Calculated properties

[r²SCAN] sinoite (disilicon dinitride oxide), lithium interstitial (Liᵢ) (remark: this charge state isn't settled): Bader charge of the Li atom (defect charge +1) = 0.92 e, Bader charge of the Li atom (defect charge -1) = 0.89 e, Bader charge of the Li atom (defect charge -3) = 0.90 e
[one-shot HSE06 on r2SCAN+rVV10 orbitals and geometries] a free-standing (001) film of 6 cation layers cut from monoclinic (P21/c) Hf0.5Zr0.5O2, Hf and Zr in alternate planes, with 1 × (O replaced by NH) on each face per 27 Å² cell (remark: not checked against measurements; sensitive to the arrangement of H; the k-mesh can miss a band edge): ionisation energy (face with the higher vacuum level) = 6.12 eV, ionisation energy (face with the lower vacuum level) = 5.99 eV, electron affinity (face with the higher vacuum level) = 2.10 eV, electron affinity (face with the lower vacuum level) = 1.97 eV, calculated band gap (counting any surface states) = 4.02 eV